Task: estimate the r2SCAN+rVV10 result for a (1 0 0) slab of AlMg2CuTe4 [Pc] (remark: may be polar).
Answer: surface energy 0.54 J/m²

Task: estimate the r2SCAN result for the (100) surface of Ta6Ni16Ga4Ge3 [I4/mmm] (no spin).
Answer: surface energy 2.15 J/m²

Q: What does r2SCAN give for the (11-22) surface of AlB2-type YB2 [P6/mmm]?
A: The surface energy is 1.99 J/m².

Q: What does r2SCAN give for a (1 0 1) slab of Sn2InCuCo3Nb3 [Imm2] (non-spin-polarized) (remark: may be polar)?
A: The surface energy is 2.02 J/m².

Task: estimate the r2SCAN result for the (01-18) surface of Ac2MgGeO6 [R32].
Answer: surface energy 1.25 J/m²

Q: What does r2SCAN give for a (1 1 2) slab of GaCo2Ta2As [I-42d] (non-spin-polarized) (remark: may be polar)?
A: The surface energy is 2.41 J/m².

Q: What does r2SCAN give for a (01-12) slab of InLi2Te2 [P-3m1]?
A: The surface energy is 0.25 J/m².

Task: estimate the r2SCAN result for a (0 0 1) slab of Cu3AgI4 [I-42m].
Answer: surface energy 0.16 J/m²

Q: What does r2SCAN give for the (001) surface of W2Si3 [I4/mmm]?
A: The surface energy is 1.56 J/m².

Task: estimate the r2SCAN+rVV10 result for a (2 1 0) slab of rock-salt lead sulphide.
Answer: surface energy 0.44 J/m²

Q: What does r2SCAN give for a (1 1 0) slab of elemental barium [Im-3m]?
A: The surface energy is 0.34 J/m².

Q: What does r2SCAN give for a (0001) slab of MoMnN2 [P6_3/mmc] (remark: perhaps lowered by a distortion)?
A: The surface energy is 2.57 J/m².

Task: estimate the r2SCAN+rVV10 result for a (1 0 0) slab of Cd3K2Te4 [Pm].
Answer: surface energy 0.29 J/m²

Task: estimate the r2SCAN result for a (1 1 3) slab of Ga2ZnTi [P4/mmm].
Answer: surface energy 1.34 J/m²

Task: estimate the r2SCAN result for a (2 1 1) slab of Au2PbO4 [I4_1/a] (remark: may be polar).
Answer: surface energy 1.02 J/m²

Q: What does r2SCAN give for a (1 1 2) slab of TaIr2HfSr4O12 [P-1]?
A: The surface energy is 1.53 J/m².

Q: What does r2SCAN give for the (10-10) surface of Zr4Mn3Fe3CoRu [P3m1]?
A: The surface energy is 2.02 J/m².

Task: estimate the r2SCAN result for a (11-23) slab of Ti3Sc2B2C4 [P6_3/mmc].
Answer: surface energy 2.68 J/m²

Task: estimate the r2SCAN result for a (1 3 1) slab of AlTi3N [Cmcm].
Answer: surface energy 2.34 J/m²

Task: estimate the r2SCAN+rVV10 result for a (0 0 1) slab of Al3Ir4CsSi [P4/nmm].
Answer: surface energy 0.12 J/m²

Task: estimate the r2SCAN result for a (10-12) slab of Sn3Th2Y3 [P6_3/mcm].
Answer: surface energy 1.04 J/m²

Task: estimate the r2SCAN result for the (001) surface of NbMoGe2Sb2 [Pmma].
Answer: surface energy 0.67 J/m²

Task: estimate the r2SCAN+rVV10 result for a (0 0 1) slab of AgCd3PdP3O12 [C2/c].
Answer: surface energy 0.86 J/m²

Task: estimate the PBEsol result for a (1 0 1) slab of Ga6CoBa [P4/mmm] (non-spin-polarized).
Answer: surface energy 0.94 J/m²

Q: What does r2SCAN+rVV10 give for a (0 2 1) slab of Al3SbP2 [Cc]?
A: The surface energy is 1.04 J/m².

Q: What does r2SCAN give for a (10-10) slab of calcia [P6_3/mmc]?
A: The surface energy is 1.07 J/m².
In the lab, CaO (Fm-3m) shows a mean surface energy of 1.31 J/m² (296 K, total surface energy, heat of solution).

Task: estimate the r2SCAN result for the (10-12) surface of TiNb13ReB30 [P-6m2].
Answer: surface energy 2.44 J/m²

Q: What does r2SCAN give for a (0001) slab of Zr2GeAsS4 [P-3m1]?
A: The surface energy is 0.04 J/m².

Task: estimate the r2SCAN result for a (0 1 0) slab of Zn4GeS6 [Cc].
Answer: surface energy 0.44 J/m²

Q: What does r2SCAN+rVV10 give for a (01-12) slab of La2CsSbTe2 [P-3m1]?
A: The surface energy is 0.45 J/m².

Q: What does r2SCAN give for a (0 0 1) slab of IrNi11Te8 [Pm] (non-spin-polarized)?
A: The surface energy is 0.29 J/m².

Task: estimate the r2SCAN+rVV10 result for the (331) surface of Ca2Ir [Fm-3m].
Answer: surface energy 0.88 J/m²